C4 Cr1 Ta1 Ti2 [Cmmm, No. 65], +1% uniaxial strain along [001]; MACE-MPA-0 (machine-learned potential); strain energy per atom 1.363 meV/atom; uniaxial stress (+ tensile, − compressive) 4.402 GPa
2H-CuScO2, -3% biaxial strain in the (0001) plane; GGA-PBEsol; strain energy per atom 18.60 meV/atom
ordered Sn0.4375Si0.5625 [R3m, No. 160], -4.5% biaxial strain in the (0001) plane, other dimensions held; GGA-PBEsol; strain energy per atom 51.83 meV/atom; mean in-plane normal stress in the tension-positive convention -7.761 GPa
Hf4 N6 Nb1 Zr1 [P3m1, No. 156], +1.5% biaxial strain in the (0001) plane; PET-OMat-S (machine-learned potential); strain energy per atom 6.373 meV/atom; mean in-plane normal stress in the tension-positive convention 5.789 GPa
ordered Sn0.25Ge0.375Si0.375 [Cm, No. 8], +2% uniaxial strain along [100], other dimensions held; MACE-MPA-0 (machine-learned potential); strain energy per atom 3.519 meV/atom; uniaxial stress (+ tensile, − compressive) 2.216 GPa
Sn3SiGe2 [Imm2], +2% biaxial strain in the (001) plane, other dimensions held; r²SCAN; strain energy per atom 8.629 meV/atom; mean in-plane normal stress in the tension-positive convention 2.358 GPa
Co1 Ni1 Pd1 Ru1 [Pmmm, No. 47], -3% biaxial strain in the (001) plane; PET-OMat-S (machine-learned potential); strain energy per atom 23.12 meV/atom; mean in-plane normal stress in the tension-positive convention -10.40 GPa
ordered Hg0.125Cd0.875S0.75Te0.25 [P3m1, No. 156], +2% biaxial strain in the (0001) plane, other dimensions held; GGA-PBEsol; strain energy per atom 7.063 meV/atom; mean in-plane normal stress in the tension-positive convention 2.242 GPa